Calculated properties

When MnCaF6 (space group #148) (+1% equibiaxial strain in (0001)) is calculated with SevenNet-l3i5 (machine-learned potential) (remark: without LO-TO splitting), the highest optical phonon frequency at Γ is 596 cm⁻¹.